Formula & Space group & Case & lab value & Functional & Remark & Result \\
\hline
rhombohedral F3H6O3V & #160 & - & - & HLE17 & - & R at 589 nm 3.762 %; RI at 589 nm 1.481; optical extinction coefficient at a wavelength of 589 nm 0.008; RI at 193 nm 1.584; optical extinction coefficient at a wavelength of 193 nm 0.285 \\
orthorhombic As5B2Ga2In & #44 & - & - & r²SCAN & - & volume 19.7 Å3/atom \\
tetragonal Al3CuMo2 & #123 & - & - & HSE06 & - & electronic density of states near the Fermi level (within about 0.2 eV) 0.362 states/eV per atom; isotropic shear modulus μ (Hill approximation) 60.16 GPa; isotropic Young's modulus in the Voigt–Reuss–Hill (VRH) scheme 158.0 GPa; second-order elastic constant C11 206.8 GPa; second-order elastic constant C12 122.8 GPa; second-order elastic constant C13 85.05 GPa \\
orthorhombic AuCu4Mg3Zn & #42 & - & - & HSE06 & - & electronic density of states near the Fermi level (within about 0.2 eV) 0.242 states/eV per atom \\
cubic ordered ZnSe0.75S0.25 & #215 & - & - & HSE06 & doubtful: it includes the strain energy of another functional's geometry & formation enthalpy -0.87 eV atom⁻¹ \\
Ta2V3W & R-3m & +2% biaxial strain in the (11-20) plane, other dimensions held & - & r²SCAN & - & average nearest-neighbour interatomic distance 2.703 Å; distance from tantalum to the closest atom in its first coordination shell 2.993 Å; largest Ta–ligand distance in the first coordination shell 3.180 Å \\
CsBiSSe & R3m & -1.6% biaxial strain in the (0001) plane & - & LDA & - & computed direct gap Eg,dir 1.504 eV \\
cubic PtSnZr6 & #200 & - & - & r²SCAN & - & Voigt-Reuss-Hill Poisson ratio ν_VRH 0.316; longitudinal acoustic velocity (polycrystalline average) 4.687 km/s; S-wave velocity of the polycrystalline material 2.430 km/s; Debye temperature from elastic constants 292.9 K \\
orthorhombic ordered Ta0.5Nb0.5Al3 & #65 & - & - & HSE06 & doubtful: it includes the strain energy of another functional's geometry & formation enthalpy -0.46 eV atom⁻¹ \\
orthorhombic GaMgNiO4 & #74 & +1% biaxial strain in the (100) plane, other dimensions held & - & PBEsol & - & computed electronic band gap 0.00 eV \\
monoclinic AgAlCu2 & #6 & +2.4% uniaxial strain along [010] & - & EAM (force field) & - & energy relative to the unstrained structure 2.081 meV atom⁻¹; uniaxial normal stress (compression negative) 1.781 GPa \\
monoclinic Cl4Cs2Pb & #12 & - & - & PBEsol & - & volume 34.0 Å3/atom \\
Au2AlAsSe4 & I-4 & - & - & r²SCAN & doubtful & effective mass of electrons 0.56 mₑ \\
Cr3Sn & Pm-3n & on the lattice of Cr3Al & - & SevenNet-0 (machine-learned potential) & - & longitudinal acoustic velocity (polycrystalline average) 7.404 km/s; S-wave velocity of the polycrystalline material 2.567 km/s; Debye temperature from elastic constants 376.3 K \\
rhombohedral Al2As3In5Sb4 & #160 & - & - & PET-OMAD-S (machine-learned potential) & - & formation enthalpy -0.14 eV atom⁻¹ \\
tetragonal LuSn2Zn & #129 & - & - & optB88-vdW & - & electronic density of states near the Fermi level (within about 0.2 eV) 0.411 states/eV per atom \\
Ba6Ni5O15 & R32 & +2% biaxial strain in the (10-10) plane & - & HSE06 & - & net spin moment 0.08 μB/atom \\
hexagonal Fe3Se4 & #176 & - & Fe3Se4 (monoclinic, pseudo NiAs type, C2/m): ordered moment = 2.89 μB (powder, for Fe, 4.2 K, Fe(1) site, 2(c), neutron diffraction) & HSE06 & - & largest local magnetic moment (spin contribution) 2.269 Bohr magnetons \\
1T-HfS2 & #164 & -2% uniaxial strain along [0001] & - & HSE06+D3 & - & effective mass of electrons 0.59 mₑ \\
rhombohedral Ag2Cl6KP & #146 & +3% biaxial strain in the (0001) plane, other dimensions held & - & r²SCAN & - & computed direct gap Eg,dir 2.908 eV \\
cubic BCuGe4N4 & #215 & - & - & r²SCAN & - & computed direct gap Eg,dir 1.419 eV \\
rhombohedral Cd5Te7Zn2 & #160 & - & - & PBEsol & - & computed direct gap Eg,dir 0.628 eV \\
monoclinic GeSe3 & #11 & - & - & HSE06 & - & computed direct gap Eg,dir 0.551 eV \\
monoclinic CrMg2N4Ta & #10 & +1.5% uniaxial strain along [100] & - & r²SCAN & - & net spin moment 0.00 μB/atom \\
cubic Cs2I6Po & #225 & +4.5% biaxial strain in the (110) plane, other dimensions held & - & PET-MAD-S 1.6 (machine-learned potential) & - & energy relative to the unstrained structure 12.66 meV atom⁻¹; mean biaxial stress (tension positive) 0.788 GPa \\
orthorhombic Co2Fe5Ni & #35 & +1% uniaxial strain along [100] & - & PBEsol & - & largest Fe–ligand distance in the first coordination shell 2.440 Å; average lateral strain -0.438 % \\
tetragonal InSc3Zn2 & #123 & - & - & BEEF-vdW & - & electronic density of states near the Fermi level (within about 0.2 eV) 0.864 states/eV per atom; isotropic shear modulus μ (Hill approximation) 39.45 GPa; isotropic Young's modulus in the Voigt–Reuss–Hill (VRH) scheme 99.46 GPa; second-order elastic constant C11 99.23 GPa; second-order elastic constant C12 50.06 GPa; second-order elastic constant C13 58.84 GPa \\
tetragonal Fe2Hf3Ni & #123 & - & - & WC & - & electronic density of states near the Fermi level (within about 0.4 eV) 0.816 states/eV per atom \\
monoclinic ordered ZnSnP1.5Sb0.5 & #5 & - & - & r²SCAN & - & volume 24.6 Å3/atom \\
monoclinic Ba2Mg6PbSi2 & #8 & - & - & PBEsol & - & volume 26.6 Å3/atom \\
E-phase NiSiTi & - & +2% uniaxial strain along [100], other dimensions held & - & r²SCAN & - & electronic density of states near the Fermi level (within about 0.4 eV) 0.487 states/eV per atom; energy relative to the unstrained structure 4.495 meV atom⁻¹; uniaxial normal stress (compression negative) 5.845 GPa \\
rhombohedral BaNbP2 & #166 & - & - & OFR2 & - & electronic density of states near the Fermi level (within about 0.2 eV) 0.620 states/eV per atom; mean Fermi speed 3.642 10⁵ m/s \\